DFT results

Calculations on antiferrodistortive TiSrO3 ([110], [001] shear strain component = +3%) with PET-OMAD-S (machine-learned potential) yield a ΔE vs. the undeformed cell of 3.378 meV per atom and a shear stress of 3.119 GPa.

With EAM (force field), we obtain for orthorhombic intermetallic Fe2PdPtNi4 (Pmm2, No. 25) (remark: without LO-TO splitting) a highest optical phonon frequency at Γ of 287 cm⁻¹.